Computed values

BiNbO6Pb2 (P4/mmm), at 4 GPa; DFT (PBEsol); density of states within about 0.2 eV of the Fermi level: 0.226 states/eV per atom
iron thiogallate, 2D form, +2.25% biaxial strain in its plane; PBE+rVV10L; density of states within about 0.2 eV of the Fermi level: 0.549 states/eV per atom; spin polarisation near the Fermi level: -65.11 %; largest spin moment on one atom: 3.368 μB
Cr3N4Nb (P4/mmm); DFT (PBE); density of states within about 0.2 eV of the Fermi level: 0.563 states/eV per atom; spin polarisation near the Fermi level: 40.15 %
Al4C2Ge (R3m), at 12 GPa; DFT (PBEsol); density of states within about 0.2 eV of the Fermi level: 0.356 states/eV per atom
Al2In2O3S3 (R3); RPBE; density of states within about 0.2 eV of the Fermi level: 0.150 states/eV per atom
TiVP2 (Imm2), +0.8% biaxial strain in the (010) plane; DFT (PBEsol) (remark: doubtful: the smearing may have much effect on the result); density of states within about 0.2 eV of the Fermi level: 0.954 states/eV per atom; mean Fermi velocity: 1.770 10⁵ m/s; largest spin moment on one atom: 0.000 μB
Ru3Si2 (P-6m2), on the lattice of Ru3Ge2; DFT-LDA; density of states within about 0.2 eV of the Fermi level: 1.080 states/eV per atom
LaO6Ru2Sb (R3); rSCAN; density of states within about 0.2 eV of the Fermi level: 0.627 states/eV per atom
SnTe4Ti (P2/m), +2% uniaxial strain along [010]; DFT (PBE); density of states within about 0.2 eV of the Fermi level: 0.533 states/eV per atom
HfSe3TeZr (P3m1), -1.5% biaxial strain in the (0001) plane, other dimensions held; r2SCAN+D3(BJ); density of states within about 0.2 eV of the Fermi level: 0.162 states/eV per atom
bismuth orthoarsenate (P-4m2); DFT (PBE); density of states within about 0.2 eV of the Fermi level: 0.523 states/eV per atom
orthorhombic SnTi3, +1% uniaxial strain along [010]; LAK; density of states within about 0.2 eV of the Fermi level: 0.808 states/eV per atom